Crystal  Case  Method  Remark  Result
amorphous HfO<sub>2</sub> with 6.7 OH/nm²  reaction SiH3Cl → SiH3* + Cl*, 1.19 nm² slab cell, gas phase at 10 Pa  transition-state theory on r2SCAN+rVV10  this method missed its lab check on sticking probabilities; a lower path may exist; an adduct forms first, over the path's highest saddle; one patch of a glass that a learned potential made; other bonds change too  log10 of the reverse rate constant in s⁻¹ (250 °C) 4.0
Si<sub>3</sub>N<sub>4</sub> (amorphous, 4.3 F and 4.3 NH per nm² of surface)  reaction Hf(OtBu)4 → Hf(OtBu)3* + OtBu* (opening one of the surface's Si-N bonds; Hf(OtBu)4 = tetrakis(tert-butoxo)hafnium), 1.16 nm² slab cell, gas phase at 10 Pa  transition-state theory on optB88-vdW//r2SCAN+rVV10  r2SCAN+rVV10 missed its lab check on sticking probabilities; a higher saddle may lie on the way; crowded by its periodic images; its edge-sharing tetrahedra may be unusually reactive; one patch of a glass that a learned potential made; the product can fall back, so it assumes a further step that takes 1 s; the slab has a lower form; with estimated vibrations  log10 of the net rate per site in s⁻¹, ignoring competing reactions (150 °C) -3.7; log10 of the net rate per site in s⁻¹, ignoring competing reactions (250 °C) -5.4; log10 of the net rate per site in s⁻¹, ignoring competing reactions (350 °C) -7.5; log10 of the net rate per site in s⁻¹, ignoring competing reactions (450 °C) -9.0
bare W(110)  reaction WF6 → WF5* + F* at a full inhibitor layer of acetic acid (bound by AcOH → C2H3O2* + ½ H2; 7.4 per nm²), less one molecule per cell,, 1.48 nm² cell, gas at 10 Pa  transition-state theory on r2SCAN+rVV10  not checked against measurements; from a constrained structure, not a true saddle; the adsorbed precursor is ionized, so this holds only at about one per cell; the inhibitors move aside, over an unknown barrier; the product can fall back, so it assumes a further step that takes 1 s; with estimated vibrations  log10 of the net rate per site in s⁻¹, ignoring competing reactions (250 °C) -12.3; log10 of the net rate per site in s⁻¹, ignoring competing reactions (400 °C) -12.4; log10 of the net rate per site in s⁻¹, ignoring competing reactions (550 °C) -12.4
bare Cu(111)  reaction HfCp(NMe2)3 → Hf(C5H5)(NMe2)2* + NMe2* (HfCp(NMe2)3 = (cyclopentadienyl)tris(dimethylamido)hafnium) at a full inhibitor layer of octylphosphonic acid (bound by OctPO3H2 → PC8H18O3* + ½ H2; 5.4 per nm²), 1.48 nm² cell, gas at 10 Pa  transition-state theory on r2SCAN+rVV10  not checked against measurements; a structure isn't fully relaxed; a surface atom is drawn up, over an unknown barrier; from a constrained structure, not a true saddle; its electronic state is in doubt; the final products' energy is unknown; with estimated vibrations  log10 of the net rate per site in s⁻¹, ignoring competing reactions (150 °C) -51.9; log10 of the net rate per site in s⁻¹, ignoring competing reactions (250 °C) -43.0; log10 of the net rate per site in s⁻¹, ignoring competing reactions (350 °C) -37.0
amorphous MoO3 with 4.1 OH per nm² (a model of molybdenum's native oxide)  bis(ethylcyclopentadienyl)ruthenium adsorbed on a full inhibitor layer of acetic acid (bound by AcOH + OH* → C2H3O2* + H2O; 4.1 per nm²), 1.46 nm² cell  optB88-vdW//r2SCAN+rVV10  not checked against measurements; a structure isn't fully relaxed; its electronic state is in doubt; one patch of a glass that a learned potential made; the reference layer relaxed to a lower form  molecular adsorption energy (negative if bound) -0.95 eV
bare Pt(111)  reaction [C4H9O3P]H* + Hf(NMe2)4 → [C4H9O3P]Hf(NMe2)3* + HNMe2 (Hf(NMe2)4 = tetrakis(dimethylamido)hafnium) at a full inhibitor layer of butylphosphonic acid (bound by BuPO3H2 → PC4H10O3* + ½ H2; 4.8 per nm²), 1.67 nm² cell, gas at 10 Pa  transition-state theory on rev-vdW-DF2//r2SCAN+rVV10  not checked against measurements; a chelated product may be lower; an upper limit; with estimated vibrations  Arrhenius activation energy of desorption of the gaseous product (250 °C) 0.66 eV; log10 of the rate constant of desorption of the gaseous product in s⁻¹ (250 °C) 11.1
wurtzite ZnO(0001) surface hydroxylated with 5.6 OH/nm² at bridging sites  reaction Ru(dmbd)(CO)3 → Ru(dmbd)(CO)2* + CO (Ru(dmbd)(CO)3 = tricarbonyl(2,3-dimethylbutadiene)ruthenium), 1.08 nm² slab cell, gas phase at 10 Pa  transition-state theory on optB88-vdW//r2SCAN+rVV10  r2SCAN+rVV10 missed its lab check on sticking probabilities; a lower, reacted state exists; the polar slab has an unscreened field  Arrhenius activation energy of the reaction from the adsorbed state (250 °C) 1.23 eV; log10 of the rate constant of the reaction from the adsorbed state in s⁻¹ (250 °C) 0.3; log10 of the reverse rate constant in s⁻¹ (250 °C) 8.4; log10 of the reaction probability per collision (250 °C) -10.3
pristine TiN(100)  tricarbonyl(trimethylenemethane)ruthenium adsorbed on a full inhibitor layer of 1,3-dimethylimidazol-2-ylidene (bound by IMe → C5H7N2* + ½ H2; 3.4 per nm²), A = 1.78 nm² per cell  transition-state theory on optB88-vdW//r2SCAN+rVV10  not checked against measurements; its electronic state is in doubt; with estimated vibrations  Arrhenius activation energy of molecular desorption (250 °C) 0.76 eV; log10 of the rate constant of molecular desorption in s⁻¹ (150 °C) 8.4; log10 of the rate constant of molecular desorption in s⁻¹ (250 °C) 10.2; log10 of the rate constant of molecular desorption in s⁻¹ (350 °C) 11.4
pristine Mo(110)  reaction MoO2Cl2 → MoO2Cl2* (between the inhibitors) at a full inhibitor layer of octylphosphonic acid (bound by OctPO3H2 → PC8H18O3* + ½ H2; 5.9 per nm²), less one molecule per cell,, 1.54 nm² slab cell, gas phase at 10 Pa  transition-state theory on optB88-vdW//r2SCAN+rVV10  not checked against measurements; a product has no bond to the surface, and might desorb; from a constrained structure, not a true saddle; other bonds change too; the reference layer relaxed to a lower form; the top may be a constrained point on the way into the layer; with estimated vibrations  log10 of the net rate per site in s⁻¹, ignoring competing reactions (250 °C) -6.0; log10 of the net rate per site in s⁻¹, ignoring competing reactions (400 °C) -4.8; log10 of the net rate per site in s⁻¹, ignoring competing reactions (550 °C) -4.0
bare Ir(111)  full inhibitor layer of butanethiol (bound by BuSH → C4H9S* + ½ H2), 1.59 nm² cell, 5.7 molecules per nm²  r2SCAN+rVV10  -  work function 3.22 eV
pristine NiAl(110)  reaction [C6H6N]* + MoO2Cl2 → Cl* + [C6H6N]MoO2Cl at a full inhibitor layer of aniline (bound by aniline → C6H6N* + ½ H2; 4.3 per nm²), A = 0.92 nm² per cell  rev-vdW-DF2//r2SCAN+rVV10  not checked against measurements  reaction energy (from the separated reactants to the adsorbed products) -1.14 eV; reaction energy (from the separated reactants to the separated products) -0.05 eV
bare C54-TiSi2(001)  reaction Ru(PhEt)(Et-chd) → C16H21Ru* + H* (by C-H scission, with further changes of bonds; Ru(PhEt)(Et-chd) = (1-ethyl-1,4-cyclohexadiene)(ethylbenzene)ruthenium), 1.57 nm² cell  rev-vdW-DF2//r2SCAN+rVV10  not checked against measurements; other bonds change too; the slab has a lower form  reaction energy (from the separated reactants to the adsorbed products) -2.80 eV